Calculations on Co2MnAl in Fm-3m with DFT (r2SCAN) yield an intermediate principal plasma energy normalized to the largest of 1, a solar absorptance of a flat surface of 49 %, a visible light transmission (VLT) at 10 nm film thickness of 23 %, a negative of the ratio of the real to the imaginary part of the permittivity at 532 nm of 0.00, a reflectivity at 532 nm of 48 % and a reflectance contrast between polarisations at 532 nm of 0 points.
With DFT (r2SCAN), we obtain for hexagonal Fe₃SiZr₂ in #194 an intermediate principal plasma energy normalized to the largest of 0.69, a solar absorptance of a flat surface of 41 %, a visible light transmission (VLT) at 10 nm film thickness of 18 %, a negative of the ratio of the real to the imaginary part of the permittivity at 633 nm of 0.01, a reflectivity at 633 nm of 60 % and a reflectance contrast between polarisations at 633 nm of 1 points.